Calculated properties

| crystal | symmetry | functional | remark | result |
|---|---|---|---|---|
| Nb$_3$S$_5$ | #1 | HSE06 + spin-orbit coupling | - | undoped Seebeck coefficient at 300 K 10 μV/K; undoped Seebeck coefficient at 600 K 16 μV/K; undoped Seebeck coefficient at 900 K 32 μV/K |
| BiP$_5$ | #11 | r2SCAN + spin-orbit coupling | The undoped crystal's own electrons and holes change the coefficient by 10 μV/K or more up to 10²⁰ per cm³ at 300 K, up to 10²⁰ at 600 K and up to 10²⁰ at 900 K, and the second set's often at heavier doping and lower temperature too. Those values, of which some even have their sign reversed, hang on the overlap, and on giving electrons and holes the same relaxation time. r2SCAN can close a real gap. HSE06 gives these bands no gap | intrinsic Seebeck coefficient along the least conductive principal axis at 300 K -33 μV/K; intrinsic Seebeck coefficient along the least conductive principal axis at 600 K -52 μV/K; intrinsic Seebeck coefficient along the least conductive principal axis at 900 K -61 μV/K |